Computed values

gaseous SnF3(OMe2), name: (dimethyl ether)trifluorotin
functional: ωB97M-V//ωB97X-D3(BJ)
remark: not checked against measurements
adiabatic ionization energy: 7.73 eV

gas-phase reaction Al(MeCp)3 → Al(MeCp)2 + MeCp
functional: PBE0-D3(BJ)
d$_{min}$(Al-C) to the leaving ligand in the reactant: 2.030 Å
longest Al-C bond length to the leaving ligand in the reactant: 3.352 Å
total Wiberg-Mayer bond order to the leaving ligand: 0.84
relaxed force constant of the bond that breaks: 139 N/m
Bader charge of the leaving ligand in the reactant: -0.75 e
vertical bond dissociation energy, electronic energy only: 341 kJ/mol

8-formula-unit SrTiO$_3$ perovskite supercell with 4 Ca substituted for Sr, one quasi-random cell, (001) film at -3% biaxial strain, space group P42mc, pseudocubic axes a ≤ b, single domain at 0 K and fixed strain
functional: r2SCAN+rVV10 with PBEsol's Born charges and ε∞
remark: this method missed its lab check; the perovskite cell's tilts and polarity may come from its cation order; for one orientation of the dopants; the cell is polar, so this may be a frozen ferroelectric's response; r2SCAN+rVV10 missed a lab check of how strain shifts anatase's soft mode; omits the quantum motion that keeps real SrTiO3 non-polar
P$_{ind}$ normal to the film (E = 1 MV/cm, softer sense): 2.49 μC/cm2
volumetric energy storage density (ESD) at 1 MV/cm across the film thickness in the softer bias polarity: 1.28 J/cm³

near-interfacial V_O in an amorphous Al$_2$O$_3$/InGaZn$_4$O$_7$ bilayer, both layers amorphous, 1.3 Å into the amorphous Al2O3 from interface 2, at a site bonded to 2 Al + 1 In
functional: HSE06 hybrid DFT
remark: one site in one model
net spin moment, q = 0: 0.00 μ_B
shortest distance between neighboring atoms across the vacancy, Al-In, charge state 0: 2.97 Å

unsupported (01-12) slab of corundum-type α-Al$_2$O$_3$ (space group R-3c) containing 3 cation layers, indexed on a 4.8 × 4.8 × 13.0 Å cell, bare
functional: one-shot HSE06 on r2SCAN+rVV10 orbitals and geometries
remark: not checked against measurements
surface energy per unit area (mean of both faces): 2.11 J/m²
energy relative to the bulk α (corundum, R-3c) phase: 1067.4 meV per cation

clean (110) surface of tungsten, reaction [C2H6N]* + HfCl4 → Cl* + [C2H6N]HfCl3 at a full inhibitor layer of tris(dimethylamino)(methyl)silane (bound by SiMe(NMe2)3 → SiC5H15N2* + C2H6N*; 1.3 per nm²), 1.48 nm² cell
functional: rev-vdW-DF2//r2SCAN+rVV10
remark: not checked against measurements
energy change of reaction from isolated reactants to adsorbed products: -0.92 eV
overall energy change of reaction from isolated reactants to isolated products: -0.33 eV

neutral C atom interacting with a neutral Ca atom in vacuum, lowest electronic state found, the interaction energy over the bare nuclei's repulsion
functional: scalar-relativistic r2SCAN
remark: not checked against measurements
screening function χ at an internuclear separation of 1.4 Å: 0.00190
screening function χ at an internuclear separation of 1.5 Å: 0.000874
screening function χ at an internuclear separation of 1.6 Å: 0.000128
screening function χ at an internuclear separation of 1.8 Å: -0.00148
screening function χ at an internuclear separation of 2 Å: -0.00283

amorphous TiO2 with 4.1 OH per nm², reaction Ru(tmm)(CO)3 → Ru(tmm)(CO)2* + CO (Ru(tmm)(CO)3 = tricarbonyl(trimethylenemethane)ruthenium) at a full inhibitor layer of 3-hexyne (bound by hexyne + H* → C6H11*; 2.7 per nm²), less one molecule per cell,, 1.46 nm² cell
functional: r2SCAN+rVV10
remark: not checked against measurements; one patch of a glass that a learned potential made
energy change of reaction from isolated reactants to adsorbed products: 0.61 eV

the gas-phase dissociative ionization e⁻ + TeMeCl → TeMe + Cl⁺ + 2 e⁻
functional: CCSD(T)//ωB97X-D3(BJ)
remark: not checked against measurements
thermochemical reaction threshold ΔE(0 K): 15.48 eV

gas-phase dissociation Sn(allyl)Me3⁻ → Sn(allyl)Me2⁻ + CH3
functional: ωB97M-V//ωB97X-D3(BJ)
remark: not checked against measurements; the ion is at best metastable
reaction energy for dissociation at 0 K: 0.67 eV

A-type La$_2$O$_3$, lithium in an interstitial position, with the pure elements as reservoirs
functional: rev-vdW-DF2 with HSE06 band edges
remark: a lower state may be missing; not checked against measurements
formation energy with the Fermi level at midgap: -0.05 eV
ground-state defect charge for E$_F$ − E$_V$ = E$_g$/2: 1 e

hexagonal GaN, nickel dopant on a gallium site, neutral, 3 unpaired electrons, 1e20 defects/cm³
functional: HSE06 (partly with r2SCAN force constants) + T-matrix and Boltzmann transport
remark: the same calculation in r2SCAN missed its lab check; leaves out scattering by the defect's spin or reorientation
average phonon-defect relaxation rate 1/τ at 1 THz, mass mismatch only: 0.0011 ns⁻¹
average phonon-defect relaxation rate 1/τ at 1.5 THz, mass mismatch only: 0.0056 ns⁻¹
average phonon-defect relaxation rate 1/τ at 2 THz, mass mismatch only: 0.018 ns⁻¹
average phonon-defect relaxation rate 1/τ at 3 THz, mass mismatch only: 0.11 ns⁻¹
average phonon-defect relaxation rate 1/τ at 4 THz, mass mismatch only: 0.52 ns⁻¹
average phonon-defect relaxation rate 1/τ at 6 THz, mass mismatch only: 3.9 ns⁻¹

amorphous InGaZnO4 with 6.9 OH per nm², Si atom (in Cl4Si2; bonded to 3 Cl and Si) of the adsorbed product of the step O-H* + O-Si(SiCl3)Cl2* → (O)2Si(SiCl3)Cl* + HCl (earlier: Si2Cl6 binds at O-H and loses Cl as HCl; SiCl3 = trichlorosilyl), coverage 0.86 per nm²
functional: r2SCAN on r2SCAN+rVV10 geometries
remark: one small patch, and a learned potential made the glass; the surface is metastable, as it has a lower form; the product may have lower forms
ground-state q$_{Bader}$(Si): 1.95 e
Q$_{Bader}$ of Si (final state, incl. core-hole charge): 1.34 e
extra electrons in the adsorbate's Bader volumes with the core hole relative to the ground state (overestimate of charge transfer): 0.15

2H-AlN, complex of an aluminum vacancy and an yttrium dopant on an aluminum site, net spin 1 μB at charge -2 and 0 μB at charge -3, in a metastable form at charge -2
functional: HISS
ΔQ (-2/-3): 2.00 amu^½ Å
ΔR$_{max}$ between charge states -2 and -3: 0.25 Å

MnP-type NiSi(010) / one sheet of h-BN / MnP-type NiSi(010) junction, listed from the bottom up, matched at 3:16:3 surface cells, strained by up to 2%, each crystal's close-packed rows turned from the last one's by 10° then 10°, taking the sheet's zigzag rows
functional: vdW-DF-cx
remark: the same calculation in r2SCAN missed its lab check; an idealized interface; a layer is distorted or partly rebuilt; a lower structure may exist
work of adhesion (between the h-BN and the upper NiSi): 0.51 J/m²

Ti(CH$_3$)Cl$_3$ + Si$_2$H$_6$ → Ti(SiH$_3$)(CH$_3$)Cl$_2$ + SiH$_3$Cl (silylation, gas phase)
functional: PW6B95-D3(BJ)//ωB97X-D3(BJ)
remark: not checked against measurements
ΔH$_{rxn}$ at 298 K: 95.2 kJ/mol